Computed values

compound & system & method & strain energy [meV atom⁻¹] & average of the two in-plane principal stresses (tension taken as positive) [GPa] \\
\hline
paraelectric LiNbO$_{3}$ & (0001) plane strained biaxially by +1%, remaining dimensions unchanged & PET-MAD-S 1.6 (machine-learned potential) & 2.213 & 3.237 \\